When a Nb atom (in Cl2Nb; bonded to 2 Cl, and to 4 W of the surface) of reacted NbCl5 (split into Cl2Nb (on W) and 3 × Cl (on W)) on clean (110) surface of tungsten (θ = 0.88 nm⁻²) is calculated with PBEsol ΔSCF on r2SCAN+rVV10 geometries (remark: not checked against measurements; other products may be lower; less sure for a transition metal in a compound), the shift in Nb 3d5/2 core ionisation energy (binding energy plus adsorbate-free surface work function) relative to niobium attached to 5 Cl in NbCl₅ gas is -5.97 eV.